LiInTe2 in Pna21, orthorhombic / r2SCAN+rVV10 / main component Vzz of the EFG tensor at Li: 0.013 ×10²¹ V/m² / asymmetry parameter of the electric field gradient at Li: 0.46 / absolute value of the nuclear quadrupole coupling constant of lithium: 0.013 MHz / max. NQR freq. (Li): 0.007 MHz / main component Vzz of the EFG tensor at In: -0.70 ×10²¹ V/m² / asymmetry parameter of the electric field gradient at In: 0.28
CaLaCuSi3 in Fmmm, orthorhombic / r²SCAN / bare conduction-electron plasma energy Ep: 3.14 eV / minimum unscreened ħω_p over polarizations: 2.26 eV / lowest plasmon excitation energy: 14.07 eV / solar absorptance αs (opaque): 54 % / luminous transmittance of a 10 nm thick film: 26 % / width of the hyperbolic frequency range: 0.00 eV
CsBiZn2Br8 in R-3, rhombohedral / r2SCAN+rVV10 / average volume per atom: 32 Å³/atom
RuPt7 in Fm-3m, 99Ru Mössbauer spectrum / r²SCAN / Ru isomer shift δ (vs. Ru metal): -0.42 mm/s
BaGa2Ge2O8 in P21/c / r²SCAN / bulk modulus: 65 GPa
TiTa4Nb3 in Pmmm, orthorhombic / r²SCAN / number of electrons in occupied 3d states per Ti atom: 2.8 / occupied Ti 3d band center relative to the Fermi level: -1.24 eV / number of electrons in occupied 5d states per Ta atom: 4.0 / occupied Ta 5d band center relative to the Fermi level: -1.62 eV / number of electrons in occupied 4d states per Nb atom: 4.4 / occupied Nb 4d band center relative to the Fermi level: -1.70 eV
MgPd3In3 in R-3m, rhombohedral / r²SCAN / absorption cross section per unit volume of a small sphere in water from 400 to 700 nm: 32 μm²/μm³ / absorption cross section per unit volume of a small sphere in water from 700 to 1350 nm: 2.9 μm²/μm³
Hf2TaNbC4 in P2/m, monoclinic / r²SCAN / density of electronic states at εF: 0.30 per eV per atom
Mn3GaC in Pm-3m, cubic / r²SCAN / absolute value of the nuclear quadrupole coupling constant of gallium: 5.95 MHz / max. NQR freq. (Ga): 2.98 MHz / main component Vzz of the EFG tensor at C: -0.52 ×10²¹ V/m² / asymmetry parameter of the electric field gradient at C: 0.00
Mg2Nb2Ir3 in R-3m / r²SCAN / bulk modulus: 149 GPa
ScCoNi2C in P4/mmm / r²SCAN / reflectance at 450 nm: 43 % / reflectance at 550 nm: 44 % / reflectance at 633 nm: 46 % / reflectance at 650 nm: 46 %
Sc6FeZn5 in Immm / r²SCAN / total magnetic moment per atom: 0.0 μ_B/atom
La3GaTe6 in Cmc21, orthorhombic / HSE06 / computed band gap: 1.5 eV
ScPdPtCu in I-4m2, tetragonal / r²SCAN / average atomic basin volume of scandium from Bader analysis: 9.5 Å³ / average atomic basin volume of palladium from Bader analysis: 17.6 Å³ / average atomic basin volume of platinum from Bader analysis: 21.1 Å³ / average atomic basin volume of copper from Bader analysis: 12.6 Å³
Lu2FeGa8 in P4/mmm, tetragonal / r²SCAN / (ρλ)_max (worst transport axis): 20.9 ×10⁻¹⁶ Ω m²
VCr6Mn2 in C2/m / r²SCAN / absolute value of the nuclear quadrupole coupling constant of manganese: 8.08 MHz / max. NQR freq. (Mn): 2.34 MHz
C8H8N2O2 in P-1 / r2SCAN+rVV10 / E_hull: 132 meV per atom / energy of cohesion: 5.09 eV atom⁻¹ / density: 1.61 g/cc
K3Cu2FeCl9 in P-3m1, trigonal / r2SCAN+U / total magnetic moment per atom: 0.3 μ_B/atom
BaSrYBiO6 in P222, orthorhombic / HSE06 / computed band gap: 3.7 eV
C10H4O4Pb in P-1, triclinic / r2SCAN+rVV10 / hole DOS effective mass: 6.4 m_e / 300 K effective density of valence-band states NV: 4.1e+20 cm^-3 / ΔE(VB1–VB2): 0.04 eV
HfTa2Mo3 in P4/mmm, tetragonal / r²SCAN / density of electronic states at εF: 1.06 per eV per atom
NiTi2O2(PO4)2 in P21/c / r2SCAN+U / number of electrons in occupied 2p states per O atom: 5.0 / O 2p-band center vs. VBM (occupied states): -3.00 eV
CaPdAl2 in Cmcm, orthorhombic / r²SCAN / shortest Pd–Al distance: 2.55 Å / shortest Ca–Pd distance: 2.86 Å
BiSb3 in R-3m, rhombohedral / r2SCAN+rVV10 / computed band-gap energy (incl. SOC): 0.00 eV